Computed values

Migration of the P interstitial in hexagonal TaSi$_{2}$ in P6$_{2}$22 (on the way P takes a site of Si and pushes that atom out, in the fastest direction, along [001], under 1 bar of P2, as if the solution stayed dilute and no compound formed) was studied in r²SCAN+rVV10 + harmonic transition-state theory on rescaled r²SCAN geometries and vibrations (remark: not checked against measurements; one saddle of the network is mostly a move of host atoms, with an assumed prefactor), where its log10 permeability in atoms/(m·s) at 100 °C equals -34.3, its log10 permeability in atoms/(m·s) at 400 °C equals -11.4 and its log10 permeability in atoms/(m·s) at 800 °C equals -0.7.
Within RPBE + harmonic transition-state theory on rescaled r²SCAN geometries and vibrations, migration of the Ar interstitial in hexagonal TaN in P$\bar{6}$2m (on the way Ar takes a site of N and pushes that atom out, in the fastest direction, along [001], under 1 bar of Ar, as if the solution stayed dilute and no compound formed) (remark: not checked against measurements; the small cell strains the interstitial, raising its energy; the small cell strains the saddle, raising its energy; one saddle of the network is mostly a move of host atoms, with an assumed prefactor; a lower path may have been missed) is found to have a log10 permeability in atoms/(m·s) at 100 °C of -203.4, a log10 permeability in atoms/(m·s) at 400 °C of -105.8 and a log10 permeability in atoms/(m·s) at 800 °C of -60.5.
Within PBEsol + harmonic transition-state theory on rescaled r²SCAN geometries and vibrations, migration of the P interstitial in cubic Ni$_{3}$Si in Pm$\bar{3}$m (on the way P takes a site of Ni and pushes that atom out, under 1 bar of P2, as if the solution stayed dilute and no compound formed) (remark: not checked against measurements; the small cell strains the interstitial, raising its energy; the small cell strains the saddle, raising its energy; one saddle of the network is mostly a move of host atoms, with an assumed prefactor; one hop wasn't confirmed by a DFT saddle, so a barrier may be higher) is found to have a log10 permeability in atoms/(m·s) at 100 °C of -12.3, a log10 permeability in atoms/(m·s) at 400 °C of 0.9 and a log10 permeability in atoms/(m·s) at 800 °C of 7.2.
Within RPBE + harmonic transition-state theory on rescaled r²SCAN geometries and vibrations, migration of the N interstitial in hexagonal AlV$_{2}$C in P6$_{3}$/mmc (in the fastest direction, within the (001) plane, under 1 bar each of NH3 and H2, as if the solution stayed dilute and no compound formed) (remark: not checked against measurements; one saddle of the network is mostly a move of host atoms, with an assumed prefactor) is found to have a log10 permeability in atoms/(m·s) at 100 °C of -5.3.
Within PBEsol + harmonic transition-state theory on rescaled r²SCAN geometries and vibrations, migration of the P interstitial in cubic Pt in Fm$\bar{3}$m (under 1 bar each of PH3 and H2, as if the solution stayed dilute and no compound formed) (remark: not checked against measurements; run without spin, though r2SCAN would give the crystal moments; the small cell strains the saddle, raising its energy) is found to have a log10 permeability in atoms/(m·s) at 100 °C of -2.4, a log10 permeability in atoms/(m·s) at 400 °C of 8.9 and a log10 permeability in atoms/(m·s) at 800 °C of 14.3.
Within RPBE + harmonic transition-state theory on rescaled r²SCAN geometries and vibrations, Ar migration by the interstitial mechanism in TiAlN2 in I41/amd (at rest Ar takes a site of N and pushes that atom out, in the fastest direction, within the (001) plane, under 1 bar of Ar, as if the solution stayed dilute and no compound formed) (remark: not checked against measurements; the small cell strains the interstitial, raising its energy; the small cell strains the saddle, raising its energy) is found to have a log10 permeability in atoms/(m·s) at 100 °C of -200.1, a log10 permeability in atoms/(m·s) at 400 °C of -104.2 and a log10 permeability in atoms/(m·s) at 800 °C of -59.7.
Within PBEsol + harmonic transition-state theory on rescaled RPBE geometries and vibrations, migration of the S interstitial in cubic Co in Fm$\bar{3}$m (ferromagnetic, under 1 bar of S2, as if the solution stayed dilute and no compound formed) (remark: not checked against measurements) is found to have a log10 permeability in atoms/(m·s) at 100 °C of -10.6, a log10 permeability in atoms/(m·s) at 400 °C of 2.2 and a log10 permeability in atoms/(m·s) at 800 °C of 8.2.
Migration of the P interstitial in cubic TaC in Fm$\bar{3}$m (at rest P takes a site of C and pushes that atom out, under 1 bar of P2, as if the solution stayed dilute and no compound formed) was studied in r²SCAN + harmonic transition-state theory (remark: not checked against measurements; the small cell strains the interstitial, raising its energy; the small cell strains the saddle, raising its energy; reaching this path from the most stable site may cost more), where its log10 permeability in atoms/(m·s) at 100 °C equals -104.1, its log10 permeability in atoms/(m·s) at 400 °C equals -49.9 and its log10 permeability in atoms/(m·s) at 800 °C equals -24.8.